DFT results

Formula & Space group & Theory & Result \\
\hline
Na3TeF & Pm-3m, #221 & r2SCAN, of the electrons alone, at long wavelengths & refractive index 1.922; birefringence 0.000 \\
Lu3Si3B2H & P-62m & PBEsol & resistivity at 300 K of a square wire 8 nm wide 48.0 μΩ cm \\
Pb2OSe & Pmmn, #59 & r2SCAN+rVV10 & magnetic moment 0.00 μB/atom \\
Hg5Cl4 & C2/m, #12 & r²SCAN & density 7.42 g/cm³; energy above competing phases 11 meV/atom; cohesive energy 1.45 eV/atom \\